First-principles data

compound  space group  method  result
C7H2Cl3N  P21/c  r2SCAN+rVV10  cell volume per atom 14.9 Å^3/atom
TiGeSe  P4/nmm  r2SCAN meta-GGA  cell volume per atom 17.1 Å^3/atom
Zr-Co-Pd compound ZrCo4Pd  F-43m  r2SCAN meta-GGA  DOS at the Fermi level 1.04 per eV per atom
MgPtZn2  Pmmn  r2SCAN meta-GGA  real part of the dielectric function at 633 nm -13; imaginary dielectric function ε_2(633 nm) 12
zirconium selenide Zr3Se  Pnma  r2SCAN meta-GGA  reflectivity for light of wavelength 450 nm 55 %; reflectivity for light of wavelength 550 nm 54 %; reflectivity for light of wavelength 633 nm 56 %; reflectivity for light of wavelength 650 nm 55 %
Ca-Mg-In compound CaMgIn5  P4/mmm  r2SCAN meta-GGA  cell volume per atom 26.2 Å^3/atom
SmEr3S6  P21/m  r2SCAN shifted to the HSE06 gap  RI at 589 nm (vibration direction 5° from a) 2.64; index of refraction along b at a wavelength of 589 nm 2.67; refractive index at 589 nm nearly normal to the ab plane 2.68
Fe-Pd-Ag compound FePd5Ag2  I4/mmm  r2SCAN meta-GGA  nearest-neighbour Fe–Pd distance 2.69 angstrom; Pd–Pd nearest-neighbor distance 2.69 angstrom; Ag–Ag nearest-neighbor distance 2.81 angstrom
titanium zinc germanide Ti2Zn5Ge  Pbam  r2SCAN meta-GGA  ε_2^inter(3 eV) 12; ε_2^inter(5 eV) 16
pyrochlore Lu2V2O7  -  r2SCAN+U  principal EFG component V_zz at the Lu site -30.3 ×10²¹ V/m²; electric field gradient asymmetry η at the lutetium nucleus 0.00; absolute value of eQV_zz/h at the lutetium nucleus 2558 MHz; highest ν_NQR(Lu) 548 MHz; principal EFG component V_zz at the V site -6.60 ×10²¹ V/m²; electric field gradient asymmetry η at the vanadium nucleus 0.00
La-Au-In compound LaAuIn4  Cmcm  r2SCAN meta-GGA  ħω_p (intraband, unscreened) 4.25 eV; minimum Drude plasma frequency over polarization directions 3.80 eV; first (lowest) plasmon energy 11.24 eV; plasmonic figure of merit −ε′/ε″ at 633 nm 0.35; opaque-surface solar absorptance α_sol 32 %; daylight transmittance of a 10 nm film 19 %
YGaTe2  R-3m  r2SCAN+rVV10  shear modulus μ 26.1 GPa; Young's modulus 62.8 GPa; Poisson ratio (ν) 0.20; density ρ 5.60 g/cc; bulk modulus 35.3 GPa; elastic anisotropy index Aᵁ 1.5
AlRhO4  I41md  r2SCAN meta-GGA  avg. Bader charge (Al) 2.59 e; avg. Bader charge (Rh) 1.84 e; avg. Bader charge (O) -1.11 e
ScMg5  P4/mmm  r2SCAN meta-GGA  ε_2^inter(3 eV) 5.8; ε_2^inter(5 eV) 1.7
BaPt2Sn  Pnma  r2SCAN meta-GGA  ρλ along the worst axis 42.1 ×10⁻¹⁶ Ω m²
Ni3Sn2  Pnma  r2SCAN meta-GGA  density of states at the Fermi level with spin-orbit coupling 0.58 per eV per atom
C7H6O3S  P21/c  r2SCAN+rVV10  electron effective mass along b 3.8 mₑ; conduction-band effective mass 4° off the bc-plane normal 19 mₑ
BiZnO2Cl  P21/m  r2SCAN+rVV10  electron effective mass m_e* at 17° to [10−1] 0.66 mₑ; electron effective mass along b 0.96 mₑ; effective electron mass at 23° to the a direction 2.3 mₑ
Ca-Y-Al compound CaY2Al6  P6/mmm  r2SCAN meta-GGA  C11 171 GPa; C12 33.1 GPa; C13 41.0 GPa; C33 78.9 GPa; C44 70.2 GPa
Ni2PdCu  P4/mmm  r2SCAN meta-GGA  net spin moment 0.40 μB per atom
Ni-Rh-Ga compound NiRh6Ga  C2/m  r2SCAN meta-GGA  Ni 3d orbital occupancy per atom 8.7; occupied Ni 3d band center relative to the Fermi level -2.16 eV; Rh 4d orbital occupancy per atom 8.2; occupied Rh 4d band center relative to the Fermi level -3.00 eV; Ga 4s orbital occupancy per atom 1.1; occupied Ga 4s band center relative to the Fermi level -7.57 eV
Hf2ZrGa  P4/mmm  r2SCAN meta-GGA  plasma energy ħω_p 4.04 eV; Fermi-surface rms average of v_F 4.23 ×10⁵ m/s; ρ_0λ product 13.0 ×10⁻¹⁶ Ω m²; min. plasma freq. 3.96 eV; maximum plasma energy ħω_p 4.20 eV; product of bulk resistivity and mean free path (ρ_0λ) along the optimal axis 12.2 ×10⁻¹⁶ Ω m²
LuAg(CO3)2  C2/c  r2SCAN meta-GGA  C 2p orbital occupancy per atom 1.4; C 2p-band center vs. VBM (occupied states) -6.74 eV; O 2p orbital occupancy per atom 4.7; O 2p-band center vs. VBM (occupied states) -3.93 eV
C10H10Li2O8S2  P21/c  r2SCAN+rVV10  cell volume per atom 10.1 Å^3/atom